DFT results

Formula; Symmetry; Theory; Result
CaYAg₂Ga₄; Amm2, no. 38; r2SCAN; "lightness (L*) 80; CIE 1976 a* coordinate 0.00; color parameter b* 3; CIE 1976 a,b chroma 3"
Fr₂Zr(PO₄)₂; P3̄m1, no. 164; HSE06; "calculated smallest direct gap 5.92 eV; calculated Eg (with SOC) 5.88 eV; calculated min. direct gap (incl. SOC) 5.88 eV"
CaHf₃Zr₂N₆; C2/m, no. 12; r2SCAN; "bare intraband plasma frequency ħω_p 4.03 eV; lowest principal unscreened plasma frequency 3.21 eV; lowest volume plasmon energy Ep 2.70 eV; extent of the optically clear region above the plasmon energy 0.00 eV; −ε′/ε″ (633 nm) 1.9; solar-weighted absorptance of an optically thick sample 32 %"
Pd8Cu2Al; C2/m; r2SCAN; heat of formation -0.28 eV per atom